Calculated properties

cubic CeO2 (cerium(IV) oxide) in Fm-3m, #225, fluorite-type structure, in shear on (001) along [100], other stresses relaxed
functional: r2SCAN meta-GGA
remark: past the first instability in r2SCAN
Ce-O bond length (most elongated bond of this type) under a shear strain of 49%: 2.922 Å